Simulation summary

We ran r2SCAN+rVV10//rev-vdW-DF2 on the surface reaction SiH3Cl_ad → SiH2Cl_ad + H_ad on Si-terminated TaSi2(10-12) in the presence of 6.5 coadsorbed I per nm² (A = 1.53 nm²) (remark: not checked against measurements; the surface itself rearranges; an adsorbed state may be short-lived; the search may have missed a lower arrangement of the layer) and found that its energy of reaction with all species adsorbed separately is 1.00 eV.
When an In atom (with a share of the trapped electrons; neighbours O at 2.07, 2.14 and 2.22 Å; nearest metal Zn at 2.58 Å; 1.84 Å from the defect) at an O vacancy (charge 0; the missing O was bonded to 3 In and 1 Zn; nearest metals Zn at 1.8 Å, In at 1.8 Å, In at 2.5 Å, In at 2.7 Å and Zn at 3.8 Å) in amorphous In-Zn oxide (In:Zn = 2:1) is calculated with r2SCAN ΔSCF (remark: not checked against measurements; a learned potential made the glass), the In 3d core-level shift (CLS) from the mean In binding energy in the pristine film is -0.55 eV.
We ran r2SCAN molecular dynamics on the recoil ejection of S from the surface of clean Mo(110) surface after addition of 1.2 S/nm² (PKA: outermost S with 4 S–Mo bonds to the surface, direction: outward normal, cell: 0.84 nm², temperature: 0 K) (remark: this method missed its lab check on differences between elements' cohesive energies; from the kinematics of one elastic head-on hit from behind, so not a sputtering threshold) and found that its incident He ion energy Ei at which T_max reaches the recoil threshold is 16.7 eV, its incident Ne ion energy Ei at which T_max reaches the recoil threshold is 6.94 eV, its incident Ar ion energy Ei at which T_max reaches the recoil threshold is 6.66 eV, its incident Kr ion energy Ei at which T_max reaches the recoil threshold is 8.22 eV, its incident Xe ion energy Ei at which T_max reaches the recoil threshold is 10.4 eV and its minimum electron kinetic energy needed to reach the recoil threshold is 88.5 keV.
When V/Li co-substituted anatase TiO2 with 3 V and 1 Li on the Ti sublattice per 16 f.u. (stress-free P1 structure, lowest-energy arrangement identified, parent anatase axes, a ≤ b) is calculated with LDA (remark: not checked against measurements), the lattice parameter along the a axis is 3.729 Å, the cell parameter along the b axis is 3.750 Å, the unit-cell edge length c is 9.344 Å, the V/Z is 32.67 Å^3 and the maximum lattice angle deviation from 90° is 0.5 deg.
When Mg on Ge's site in α-quartz GeO2 in P3121 (net spin 4 μB at charge +2 and 3 μB at charge +1, in a metastable form at charge +1) is calculated with HSE (remark: it has rearranged away from the named sites; the same atoms are lower as another defect; the spin is unsure; such values missed their lab check), the structural relaxation energy of the q = +2 state from the atomic positions of the q = +1 state is 1.02 eV, the SHR in charge state +2, from the geometry of charge state +1 is 35, the effective phonon energy at charge +2, +2/+1 configuration coordinate is 23 meV, the structural relaxation energy of the q = +1 state from the atomic positions of the q = +2 state is 1.05 eV, the SHR in charge state +1, from the geometry of charge state +2 is 31 and the effective phonon energy at charge +1, +2/+1 configuration coordinate is 27 meV.
When the aqueous species Rh(NH3)4(H2O)2³⁺ (singlet with an octahedral ligand arrangement) is calculated with ωB97M-V/SMD//B3LYP-D4 with no outer waters, the E_HOMO is -11.325 eV, the energy of the lowest unoccupied molecular orbital (which may be diffuse) is 0.175 eV, the Gibbs energy of solvation in a continuum solvent is -1867.8 kJ/mol and the dipole moment about the center of mass is 0.65 D.
When an unsupported (100) nanosheet of 8 cation layers taken from cubic rock-salt AlN (Fm-3m) (cell: 2×2, cell area: 32 Å², H2O uptake: 2 per face per cell) is calculated with r2SCAN on r2SCAN+rVV10 geometries (remark: not checked against measurements; it may have no barrier to the lower form; sensitive to the arrangement of H; only metastable), the absolute difference in E_vac between the top and bottom surfaces is 0.00 eV.
We ran HSE on an Y_Zr-Ta_Hf pair in ordered Hf0.5Zr0.5O2 in Pc, no. 7 (polar orthorhombic phase, Hf and Zr in alternate (001) planes, charge +1, spin 1/2, about C1 symmetry, nucleus: Y with 8 O at 2.19 to 3.02 Å, part of the defect, 2.38 Å from the atom with the most spin) (remark: a lower, rearranged state exists; the isotropic part lacks core polarization) and found that its ⁸⁹Y principal hyperfine coupling constant (smallest in magnitude) is 0.34 MHz, its yttrium-89 principal hyperfine coupling of intermediate magnitude is 1.91 MHz and its ⁸⁹Y HFC principal value (largest in magnitude) is 2.02 MHz.
When O diffusion along the coherent interface of Ir(111) with Ru(0001) (1:1 interface supercell, azimuthal rotation 0°, misfit strain of 0.5% and 0.5% taken up by Ru) is calculated with GGA-PBEsol (remark: the same calculation in r2SCAN missed its lab check; an idealized interface), the diffusion activation energy along [-101], including any defect formation is 1.57 eV, the diffusion activation energy along [1-21], including any defect formation is 1.57 eV, the minimum activation energy over directions, referenced to bulk diffusion is -1.08 eV and the Qgb,min − Q_bulk + E_seg is -1.87 eV.
When an N dangling bond (backed by two Si) with added F near the interface of Si3N4 on the polar faces of Al0.25Ga0.75N (3.3 Å into the amorphous Si3N4 from interface 1, the metal face, (0001), of Al0.25Ga0.75N against Si3N4) is calculated with r²SCAN (remark: one site in one model; one charge is only metastable; the glass itself may hold the carrier; a lower structure may be missing; the passivant doesn't stay bonded at the defect; the defect moves or rebonds away from this site; a nearby site is lower; a lower state of another sort isn't counted; the same calculation in HSE06 missed its lab check), the Et − Ev (0/-1), Al0.25Ga0.75N is 0.64 eV.
When a Si atom (bonded to 1 O at 1.61 Å and 3 Si at 2.33 to 2.35 Å; bonded to the added O; 7.5 Å into the Si from the Si/SiO2 interface at the channel's upper face) at interstitial O (charge 0; 6.5 Å into the Si from the Si/SiO2 interface at the channel's upper face) in a stack of HfO2 on Si(001) with an interfacial SiO2 layer is calculated with HSE06 ΔSCF (remark: atoms' shifts narrowly missed their lab check; one small model of the interface; the frozen core made Si's shifts 12% too large in test molecules), the Si 2p CLS vs. the average BE inside defect-free Si is 0.55 eV.
When a W_Hf-Ca_Hf pair in monoclinic HfO2 (charge -1, spin 1/2, about C1 symmetry, nucleus: Hf with 7 O at 2.04 to 2.23 Å, 3.41 Å from the atom with the most spin) is calculated with HSE (remark: hardly checked against measurements for such a metal; the isotropic part lacks core polarization), the ¹⁷⁷Hf isotropic hyperfine parameter a_iso is 24.9 MHz and the dipolar ¹⁷⁷Hf hyperfine coupling constant T (A∥ = a_iso + 2T) is 0.81 MHz.